* Mg₂CuGaSe₄ (I-42m, No. 121), [110] axis strained uniaxially by +0.8%: PBEsol (remark: doubtful) mean electronic relative permittivity 7.357, long-wavelength refractive index (mean over directions) 2.712
* RaIn2H6 (R3m): N12 mean electronic relative permittivity 3.814, long-wavelength refractive index (mean over directions) 1.953, birefringence (extraordinary less ordinary index) -0.114
* BaSr2SiO5 (Fmmm): r2SCAN+D3(BJ) mean electronic relative permittivity 3.383, long-wavelength refractive index (mean over directions) 1.839
* NaCaBi (F-43m, No. 216): PBEsol (remark: doubtful) mean electronic relative permittivity 8.100, mean lattice thermal conductivity at 300 K 4.599 W/(m K), mean lattice thermal conductivity at 300 K with a single isotope of each element 4.629 W/(m K), long-wavelength refractive index (mean over directions) 2.846